First-principles data

Aluminum replacing zinc in Zn4B6O12Se (space group I-43m) was studied in the study of a defect in HSE06 (with r2SCAN's lattice and size correction), where its Al donor level below the conduction band minimum (HSE06) equals 0.46 eV, its defect acceptor ionization energy EA − EV calculated with HSE06 equals 5.69 eV and its HSE06-calculated depth ΔE of the deepest defect level from the closer of Ec and Ev equals 0.46 eV.